Calculated properties

crystal & space group & system & functional & calculated energy gap [eV] & observed \\
\hline
palladium platinum silver sulfide (Pd$_3$PtAg$_2$S$_6$) & P-3m1, no. 164 & - & hybrid DFT (HSE06) & 1.36 & - \\
CV$_2$ & P-3m1, no. 164 & - & hybrid DFT (HSE06) & 0.00 & VC0.5 (alloy, orthorhombic, Pbcn): band gap = 0 eV (a metal, no gap) \\
In$_3$BN$_2$SbP & Cm, no. 8 & - & DFT (LDA) & 0.00 & - \\
CdZnHg4Se4Te2 & Cm & at 4 GPa & hybrid DFT (HSE06) & 0.61 & - \\
HfNb3CN3 & P3m1 & - & WC & 0.00 & - \\
lithium sodium niobium oxide (LiNaNb$_2$O$_6$) & Pmm2, no. 25 & - & TPSSh & 2.85 & - \\
AgLaOS & P4/nmm, no. 129 & - & hybrid DFT (HSE06) & 2.36 & - \\
cristobalite-type PNO & I2$_1$2$_1$2$_1$, no. 24 & - & hybrid DFT (HSE06) & 6.87 & - \\
magnesium mercury zinc telluride (MgHgZn$_2$Te$_4$) & P3m1, no. 156 & - & ωB97X & 5.39 & - \\
SiSeH2 & Cm & on the lattice of SiSH2 & optB88-vdW & 1.47 & - \\
RbScGeCl6 & P312, trigonal & -0.75% isotropic strain within the (10-10) plane & GW (G0W0 from PBE) & 5.79 & - \\
MgCd3S2Te2 & Pm & - & hybrid DFT (HSE06) & 1.49 & - \\